Computed values

[DFT (r2SCAN)] ZrO2 (Pca21), As on O's site, on the 4a site with 3 Zr + 1 O neighbours at a mean 2.23 Å: unpaired electron count at charge +5 = 0.0, unpaired electron count at charge +3 = 0.0, unpaired electron count at charge +1 = 0.0, unpaired electron count at charge 0 = 1, unpaired electron count at charge -1 = 0.0, μ_As in the PAW sphere at defect charge state q = 0 = 0.35 μB